DFT results

formula	space group	system	functional	remark	result
RePdAgIn	F$\bar{4}$3m	-	MACE-MPA-0 (machine-learned potential)	without LO-TO splitting	highest zone-center phonon 164 cm-1
Mn$_6$InGaC$_2$	P4/mmm	+3% isotropic strain within the (001) plane	PBE	-	strain normal to the (001) plane -2.962 %
platinum ditelluride (PtTe$_2$)	P$\bar{3}$m1	-	PBE+D3(BJ)	-	elastic constant C13 47.29 GPa; elastic constant C33 79.34 GPa; elastic constant C44 45.27 GPa; Poisson's ratio (Hill average) 0.262
β-Sn-type indium(III) antimonide	-	-	PBE	-	density of states at the Fermi level 0.421 states/eV per atom; mean Fermi velocity 11.93 10⁵ m/s
HfGe2SiO8	P3m1	-	AM05	-	volume 22.2 Å³/atom
SnZr2CGe2	P3m1	-	LDA	-	volume 20.5 Å³/atom
Pt$_2$In$_3$Ga	P$\bar{4}$m2	-2% [100] uniaxial strain	PBE	-	lattice constant c 6.434 Å; density 10.43 g/cm³; mean distance to the nearest neighbour 2.724 Å; shortest distance from Pt to its first shell of neighbours 2.685 Å; longest distance from Pt to its first shell of neighbours 2.812 Å; mean transverse strain 0.754 %
InGa3Al2N6	R3	-	PBEsol	-	volume 11.7 Å³/atom